{"compound": "Si (silicon)", "system": "O_Si, charge -1, C2v symmetry, local vibrational mode: the 2nd highest of 2, mostly of atoms other than the defect's O", "method": "RPBE at r2SCAN's lattice", "harmonic vibrational frequency (64-site supercell, single k-point) [cm-1]": 521}
{"compound": "beta-silicon nitride", "system": "O_i, net spin 0 μB at charge 0 and 1 μB at charge -1", "method": "HSE06", "remark": "one charge is never the lowest (negative U)", "mass-weighted atomic displacement between the relaxed 0 and -1 charge states [amu^½ Å]": 2.53, "peak atomic displacement for the 0/-1 charge-state pair [angstrom]": 0.43}
{"compound": "pristine (001) facet of monoclinic-phase HfO2", "system": "ordered monolayer of the carboxylic acid C12H24O2 (R-COOH → RCOO* + H*, R = undecyl, H* on a surface anion)", "method": "r2SCAN+rVV10 on rev-vdW-DF2 geometries", "remark": "this kind of calculation missed its lab check; at one density or more, includes a rearrangement of the surface", "grafting density that minimizes the energy per molecule (candidates 2.53 and 3.79) [molecules/nm²]": 2.53}
{"compound": "the reaction Rh(cod)* + O* → Rh(cyclo[CH2CH2CHCHCH2CHCHCH])* + OH* on Rh(211)", "system": "cod: 1,5-cyclooctadiene", "method": "RPBE//rev-vdW-DF2", "activation energy E_a (reference: reactants adsorbed separately) [eV]": 1.23}
{"compound": "clean Ru(0001) surface", "system": "tricarbonyl(trimethylenemethane)ruthenium adsorbed on a full inhibitor layer of N,N-dimethylaniline (bound by PhNMe2 → C8H10N* + ½ H2; 1.9 per nm²), 1.57 nm² cell, gas at 10 Pa", "method": "transition-state theory on optB88-vdW//r2SCAN+rVV10", "remark": "not checked against measurements; with estimated vibrations", "log10 θ_mol,eq (fractional, non-reactive) at 250 °C": -8.0}
{"compound": "amorphous-phase Ga2O3", "system": "O atom (neighbours Ga at 1.87 Å (which has 3 O), Ga at 1.95 Å (5 O), Ga at 1.95 Å (4 O); 1.91 Å from the defect) at an O vacancy holding one H (charge 0; as H on metal; the missing O was bonded to 3 Ga; nearest metals Ga at 1.2 Å, Ga at 1.8 Å, Ga at 2.5 Å, Ga at 3.1 Å and Ga at 3.2 Å)", "method": "r2SCAN", "remark": "a learned potential made the glass; this form is never the stable one in HSE06", "l = 0 component of the spin population in the atom's PAW augmentation sphere [electrons]": 0.004, "p-projected spin density integrated over the atomic PAW sphere [electrons]": 0.074}
{"compound": "an adatom of Ti on the Se face on free-standing monolayer MoSSe (Janus 2H)", "method": "HSE06", "remark": "such values missed their lab check", "(2+/+) charge transition level above the VBM [eV]": 0.17, "(2+/+) charge transition level below the CBM [eV]": 1.93, "(+2/+1) charge transition level relative to the vacuum level [eV]": -5.89}
{"compound": "the transition state in the aqueous cleavage of the Ge-H bond of Ge(GeH3)3-H (a cluster model of germanium) by water", "system": "3 further explicit waters, in pure water, direct path with no adduct; at this point: Ge-O forms, Ge-H breaks and 4 H transfers", "method": "B3LYP-D4/C-PCM", "internuclear distance of the scissile Ge–H bond to the leaving group [angstrom]": 1.819, "abs(ν_imag) [cm-1]": 425, "length of the forming Ge–O bond [angstrom]": 2.121, "angle of the bond being formed to the leaving-group bond [°]": 172}
{"compound": "alpha-aluminum oxide", "system": "Pb_Al, charge +1", "method": "HSE06", "radial distance R of the 3 nearest O atoms from Pb [angstrom]": 2.01, "Pb–O bond-stretching force constant (3 nearest O neighbours) [eV/Å²]": 17.0, "distance from Pb to each of its 4th through 6th closest O neighbors [angstrom]": 2.18, "radial spring constant between lead and the 4th to 6th closest oxygen atoms [eV/Å²]": 6.9}
{"compound": "Na interstitial in a-Ta75Si25", "system": "relaxed from the largest voids, mean over sites", "method": "PBEsol on r2SCAN geometries", "remark": "not checked against measurements; a learned potential made the glass", "insertion energy relative to bulk Na [eV]": 4.15}
{"compound": "non-crystalline In-Zn oxide of metal composition In:Zn = 1:1", "system": "In atom (bonded to 6 O; to 5 O without the defect; 2.59 Å from the defect) at interstitial H (charge +1; as a hydroxyl; nearest metals In at 2.6 Å, In at 2.6 Å, In at 2.7 Å, In at 2.8 Å and In at 2.8 Å)", "method": "r2SCAN", "remark": "not checked against measurements; a learned potential made the glass; includes a lasting rearrangement of the glass; without the cell's charged background, about 0.2 eV higher per unit of positive charge; with the core hole its sign may differ", "initial-state chemical shift of the In 1s binding energy from its mean in the defect-free film [eV]": 0.55, "defect-induced initial-state shift in the In 1s binding energy of the same atom [eV]": 0.17}
{"compound": "heavily silicon-doped InP (F-43m, 1.2×10²¹ dopant atoms/cm³ on 6.25% of the indium sites)", "system": "periodic array of neutral dopants, at the undoped r2SCAN+rVV10 lattice, no spin-orbit coupling", "method": "LAK on r2SCAN geometries", "remark": "not checked against measurements", "impurity scattering potential for electrons (rms matrix element times cell volume) at q = 1.07 Å⁻¹ and 0.81 eV from the conduction band edge [eV Å³]": 53}
{"compound": "ZnEt2 adsorbed on fluorinated rutile TiO2(110), with 5.2 terminal F and 5.2 bridging F per nm²", "system": "coverage 0.87 per nm², reacted: its Zn on 2 F and 1 O, rearranged, and in the adsorbate 1 Zn-C bond opened and 1 Zn-H and 1 C-C bonds formed", "method": "RPBE-D3//r2SCAN+rVV10", "remark": "not checked against measurements; depends on the slab's thickness; the surface is metastable, as it has a lower form; other products may be lower", "energy change on reactive adsorption of the gas-phase molecule (negative if exothermic) [eV]": -2.06}
{"compound": "gas-phase DEA channel Y(SiH3)3 + e⁻ → Y(SiH3)2⁻ + SiH3", "method": "B2GP-PLYP-D3(BJ)//ωB97X-D3(BJ)", "remark": "not checked against measurements", "thermodynamic threshold energy at 0 K [eV]": 0.89}
{"compound": "bare RuAl(110)", "system": "surface Ru atom (bonded to 6 Al and 4 Ru, and to O and C of the adsorbate; 0.1 Å above the adsorbate-free surface's top heavy atom; one of 2 alike) beside reacted Mo(CO)6 (split into C5MoO5 (on Al and Ru) and CO (on Al and Ru)), coverage 1.00 per nm²", "method": "PBEsol ΔSCF on r2SCAN+rVV10 geometries", "remark": "its lab check passed, but had no case like this; its calibration, in a metal, may not carry over; other products may be lower", "Ru 3d5/2 core-level binding energy (CLBE, Fermi-level reference, aligned to one measured peak) [eV]": 278.91}
{"compound": "Al-terminated Al3Ti(110) with one Al atom in the surface plane replaced by Sb", "method": "rev-vdW-DF2", "remark": "this method missed its lab check on pure metals", "substitution energy of Sb for Al (Sb referenced to gas-phase SbH3 minus 3/2 H2, Al to solid Al) [eV]": -2.16, "impurity segregation energy, E(this site) − E(same site type 5.4 Å deep) [eV]": -0.98}